[r2SCAN+D3(BJ)] Ag8CuLa10Zn (I4/mmm) (remark: doubtful: it includes the strain energy of another functional's geometry): enthalpy of formation = -0.23 eV atom⁻¹
[r2SCAN+rVV10] H2MnO7P2 (C2/c), Si_{P} defect, 1 out of 8: M_tot per cell = 19 Bohr magnetons, maximum local spin moment = 4.308 Bohr magnetons
[HISS] YAu3Ga2 (P-1), neutral Ga vacancy (next to 5 Au), 24-atom cell: electronic density of states near the Fermi level (within about 0.4 eV) = 0.311 states/eV per atom
[r2SCAN+D3(BJ)] HfO10TiV4 (Amm2), neutral Va_{O} defect (next to 1 Hf and 2 V), 48-atom supercell, referenced to the pure elements: E_f = 6.36 eV
[DFT-HSE06] AuBa2Cu (Pmc21), neutral Vac_{Cu} defect, cell size N_atoms = 32: electronic density of states near the Fermi level (within about 0.4 eV) = 0.581 states/eV per atom
[DFT-r2SCAN] As3Nb5P5Ta3 (P1), S_{P} defect (next to 6 Nb), 1 out of 10: cell parameter a = 3.379 Å, length of lattice vector b = 6.242 Å, lattice parameter c = 13.26 Å, average distance from the dopant site to its 6 nearest neighbors = 2.543 Å, atomic volume change ΔΩ/Ω_0 = -0.166 %
[HSE12s] Rh3Sn4 (R-3m): electronic density of states near the Fermi level (within about 0.4 eV) = 0.349 states/eV per atom
[DFT-HSE06] Pb2CdSnSe4 (R3m), (11-20) surface, 10.5 Å film: average nearest-neighbor distance ⟨d_NN⟩ = 2.745 Å, separation of the film's two opposite outermost atomic planes = 8.997 Å, smallest interatomic separation = 2.547 Å
[DFT-PBEsol] CoNi3Ru2(11-20) surface (P3m1), 7.8 Å thick: electronic density of states near the Fermi level (within about 0.2 eV) = 1.586 states/eV per atom, degree of spin polarisation around E_F = -45.95 %, maximum local spin moment = 1.833 Bohr magnetons
[HISS] PtSbYb(110) surface (F-43m), 11.5 Å thick: calculated bandgap = 0.00 eV
[DFT-PBEsol] Sr4Mg3, (110) film, about 9 Å thick: electronic density of states near the Fermi level (within about 0.2 eV) = 0.908 states/eV per atom
[DFT-r2SCAN] Ca3Pt2Ni7 (R-3m), neutral Ca vacancy (16-fold site), 36-atom cell (remark: doubtful): M_tot per cell = 9.914 Bohr magnetons
[DFT (LDA)] Ag2Cu7 (Immm), (110) surface, 6.3 Å film (remark: doubtful): electronic density of states near the Fermi level (within about 0.2 eV) = 0.308 states/eV per atom
[DFT-r2SCAN] BaMg2Ge2 (I4/mmm), (100) surface, 6.9 Å film: surface energy per unit area = 0.97 J m-2
[DFT-HSE06] La2MgN2 (I4/mmm), Mn_{Mg} defect, 1 out of 5: electronic density of states near the Fermi level (within about 0.4 eV) = 0.256 states/eV per atom, degree of spin polarisation around E_F = 3.00 %, M_tot per cell = 3.866 Bohr magnetons, maximum local spin moment = 3.717 Bohr magnetons
[r2SCAN+SOC] Al6BaPt4 (P-6m2), neutral Al_{i} defect, cell size N_atoms = 33: electronic density of states near the Fermi level (within about 0.4 eV) = 0.318 states/eV per atom